TaTi3Si4 (#25)
functional: PET-OMat-S (machine-learned potential)
formation enthalpy: -0.4 eV atom⁻¹

RhSb (#198)
functional: MS-B86bl
remark: doubtful: it includes the strain energy of another functional's geometry
formation enthalpy: -0.3 eV atom⁻¹

Fr2KBiH2F4 (#139)
functional: r²SCAN+D3(BJ)
formation enthalpy: -1.9 eV atom⁻¹

Ti6ZnSn (#200)
functional: PET-OMAD-S (machine-learned potential)
formation enthalpy: -0.2 eV atom⁻¹

Hf4Se3S5 (#156)
functional: optB88-vdW
formation enthalpy: -1.7 eV atom⁻¹

silver zinc phosphate (#82)
functional: MS0
formation enthalpy: -1.7 eV atom⁻¹

PdRh3 (#123)
functional: MS2
remark: doubtful: it includes the strain energy of another functional's geometry
formation enthalpy: 0.0 eV atom⁻¹

InGaI6 (#5)
functional: HSE06+D3(BJ)
formation enthalpy: -0.9 eV atom⁻¹

Al2B (#164)
functional: PBEsol
formation enthalpy: 0.0 eV atom⁻¹

Al5Sb3Se3 (#25)
functional: PBEsol
formation enthalpy: -0.4 eV atom⁻¹

MgSc2In (#47)
functional: HSE06
formation enthalpy: -0.3 eV atom⁻¹

Si7Ge9 (P3m1)
functional: r²SCAN
formation enthalpy: 0.0 eV atom⁻¹

aluminum monotelluride (#225)
functional: RPA@r²SCAN
formation enthalpy: -0.3 eV atom⁻¹

MnGeO3 (Pmma)
functional: r²SCAN
remark: not the ground state; doubtful: it includes the strain energy of another functional's geometry
formation enthalpy: -1.8 eV atom⁻¹

CdAlCl4 (#2)
functional: SevenNet-l3i5+D3(BJ) (machine-learned potential)
formation enthalpy: -1.4 eV atom⁻¹

HfSn2GeO8 (#65)
functional: SCAN+rVV10
remark: doubtful: it includes the strain energy of another functional's geometry
formation enthalpy: -2.4 eV atom⁻¹

Sc2GaAl (#51)
functional: SevenNet-0 (machine-learned potential)
remark: doubtful: it relaxed to a cell whose proportions differ from the given one's by over 8%
formation enthalpy: -0.6 eV atom⁻¹

LiLaRhSb (#216)
functional: mBEEF
formation enthalpy: -0.9 eV atom⁻¹

MoIr2Cu (#123)
functional: PBEsol
formation enthalpy: -0.1 eV atom⁻¹

RbLiGeF6 (#149)
functional: PET-MAD-S 1.6 (machine-learned potential)
formation enthalpy: -3.0 eV atom⁻¹

Ru2Co3Ag (P4/mmm)
functional: PBEsol
remark: doubtful
formation enthalpy: 0.3 eV atom⁻¹

TiW2C2 (#71)
functional: SevenNet-0 (machine-learned potential)
formation enthalpy: -0.5 eV atom⁻¹

Sn2PtSe6 (#164)
functional: r²SCAN+rVV10
formation enthalpy: -0.4 eV atom⁻¹

PdSe6Br2 (#2)
functional: PBEsol
remark: doubtful: it includes the strain energy of another functional's geometry
formation enthalpy: -0.1 eV atom⁻¹

MgLa2Y (P4/mmm)
functional: HSE06
formation enthalpy: 0.0 eV atom⁻¹

MgHfAuZn (F-43m)
functional: PBEsol+SOC
formation enthalpy: -0.4 eV atom⁻¹

MgZn2Se3 (#31)
functional: PBEsol
formation enthalpy: -0.8 eV atom⁻¹

CaYSb (P4/nmm)
functional: HSE06
remark: doubtful: it includes the strain energy of another functional's geometry
formation enthalpy: -0.9 eV atom⁻¹

SrNiGe3 (#107)
functional: N12
formation enthalpy: -0.5 eV atom⁻¹

ZnNb2B6 (P6/mmm)
functional: PBEsol
formation enthalpy: -0.4 eV atom⁻¹

LiScS2 (#141)
functional: PET-OMat-S (machine-learned potential)
formation enthalpy: -1.8 eV atom⁻¹

Sn2GePb9 (P3m1)
functional: r²SCAN+rVV10
formation enthalpy: 0.3 eV atom⁻¹